Computed values

According to B2GP-PLYP-D3(BJ)//ωB97X-D3(BJ), gaseous ZrCl3 (name: zirconium trichloride) has a first vertical ionization energy of 8.03 eV.
At the scalar-relativistic LDA level, the isolated neutral Ga–Ba diatomic system (lowest electronic state found, head-on collision, by centre-of-mass energy) (remark: not checked against measurements) shows a distance of closest approach r0 at E = 1 eV of 2.211 Å, a distance of closest approach r0 at E = 3 eV of 2.026 Å, a distance of closest approach r0 at E = 10 eV of 1.749 Å, a distance of closest approach r0 at E = 30 eV of 1.465 Å, a distance of closest approach r0 at E = 100 eV of 1.151 Å and a distance of closest approach r0 at E = 300 eV of 0.896 Å.
According to harmonic transition-state theory on RPBE//rev-vdW-DF2, the reaction AlH3(N(CH3)3)* → AlH3* + N(CH3)3* on Al-terminated RuAl(100) precovered with 14.9 Al per nm² (1.07 nm² cell) (remark: a bond is so stretched that an adsorbate may be little more than its pieces; an adsorbed state may be short-lived; the barrier may be far too high, as the path may not begin at the reactant's lowest pose; the layer is metastable; only an estimate, as no saddle converged; may be too fast, as any rise to the separated fragments isn't counted) has a base-10 logarithm of the forward reaction rate constant in s⁻¹ at 200 °C of 9.0, a base-10 logarithm of the forward reaction rate constant in s⁻¹ at 300 °C of 9.9 and a base-10 logarithm of the forward reaction rate constant in s⁻¹ at 400 °C of 10.4.
At the PBE0-D3(BJ) level, the gas-phase reaction AlI2 → AlI + I shows an Al-I bond length to the leaving ligand in the reactant of 2.493 Å, a total WMBO to the leaving ligand of 1.17, a relaxed force constant of the breaking bond of 149 N/m, a QTAIM charge of the leaving ligand in the reactant of -0.71 e and a De (frozen fragment geometries) of 208 kJ/mol.
At the ωB97M-V//r2SCAN+rVV10 level, AlEt3 adsorbed on Si(100)-(2×1), with one OH and one H on each dimer, and every OH on the same side of the row (coverage 0.85 per nm², intact) (remark: not checked against measurements; counts from the monomer, though the vapour can be largely dimers) shows a binding energy to the surface (negative if bound) of -1.50 eV.
According to r2SCAN ΔSCF, an O atom (neighbours Ga at 1.83 Å (which has 4 O), Zn at 1.91 Å (4 O), Zn at 1.97 Å (4 O); 2.53 Å from the defect) at an O vacancy (charge 0; the missing O was bonded to 2 In and 2 Zn; nearest metals In at 1.6 Å, In at 1.9 Å, Zn at 2.4 Å, Zn at 3.1 Å and Ga at 3.6 Å) in low-density non-crystalline InGaZnO₄ (mass density 5.53 g/cm³) (remark: not checked against measurements; a learned potential made the glass) has a ΔBE(O 1s) relative to the O mean in the defect-free film of 0.00 eV.
According to ωB97M-V//ωB97X-D3(BJ), the gas-phase fragmentation [AlH(NH₂)₂]⁺ → [AlH(NH₂)]⁺ + NH₂ (remark: not checked against measurements) has a ΔE_diss(0 K) of 2.20 eV.
At the HSE06 at r2SCAN's lattice level, the Hᵢ–Oᵢ complex in β-Ga₂O₃ (charge +1, at a 3-fold site of O, C1 symmetry) shows a minimum H-O bond distance at the defect in the 80-site cell with one k-point of 1.006 Å, a H···O separation between the defect's hydrogen atom and the nearest acceptor it points towards in the 80-site cell with a single k-point of 1.497 Å and a length of the defect's O-O bond from a single-k-point calculation in a supercell of 80 sites of 1.405 Å.
According to ωB97M-V//ωB97X-D3(BJ), gaseous Sn(OMe)3 (name: trimethoxotin) has an O 2p contribution to the hole orbital after ionisation without geometry relaxation of 40 %, a Sn 5s contribution to the hole orbital after ionisation without geometry relaxation of 27 %, a Sn 5p contribution to the hole orbital after ionisation without geometry relaxation of 21 %, a C 2p contribution to the hole orbital after ionisation without geometry relaxation of 4 % and a root-mean-square orbital radius r_rms of the electron removed by vertical ionization of 2.0 Å.
According to rev-vdW-DF2, adsorbed SiH₂ on Si-terminated tetragonal MoSi₂(112) has a Bader charge on the adsorbate (net) of 0.16 e, a ΔΦ_ads at an area of 1.24 nm² per adsorbate of 0.03 eV and a highest unscaled harmonic adsorbate frequency ω_max of 2124 cm-1.
According to r2SCAN, a Zn atom (neighbours O at 1.90, 1.93 and 1.99 Å; H at 1.72 Å; nearest metal Zn at 3.17 Å; 1.72 Å from the defect) at interstitial H (charge 0; as H on metal; nearest metals Zn at 1.7 Å, Zn at 1.8 Å, Ga at 2.9 Å, In at 3.0 Å and Zn at 3.1 Å) in amorphous oxide with a metal composition of In:Ga:Zn = 5:1:6 (remark: a learned potential made the glass; the structure isn't a minimum in HSE06; this form is never the stable one in HSE06) has a s-projected atomic spin population (PAW sphere) of -0.007 electrons, a p-projected spin density integrated over the atomic PAW sphere of 0.016 electrons and a d component of the site-projected spin magnetisation (PAW sphere) of 0.047 electrons.
According to r2SCAN, C on As's site in zinc-blende GaAs (F-43m) (charge -1) has a radial distance R of the 4 nearest Ga atoms from C of 2.05 Å and a C–Ga stretching force constant for the 4 nearest Ga neighbors of 7.0 eV/Å².
At the r2SCAN+rVV10 level, an inhibitor layer of phenylphosphonic acid (bound by PhPO3H2 → PC6H6O3* + ½ H2) on clean (110) facet of Mo (1.54 nm² cell, 0.7 molecules per nm²) shows a work function of 4.11 eV.
According to r2SCAN+rVV10, Yb-doped wurtzite GaN with Yb on 16.7% of cation sites (stress-free, one quasi-random Ga40Yb8N48 cell) (remark: not checked against measurements) has an open-circuit longitudinal sound velocity along the c axis of 6.67 km s⁻¹.
According to ωB97M-V//ωB97X-D3(BJ), gaseous PH2PH (remark: not checked against measurements) has an adiabatic ionization energy of 7.90 eV.
At the DD-RSH-CAM level, Moᵢ in zincblende CdS (#216) (remark: a lower state may be missing; a further charge may be stable; this method missed its lab check) shows a highest thermodynamically stable charge state of 4 e and a lowest charge state that is stable of 0.00 e.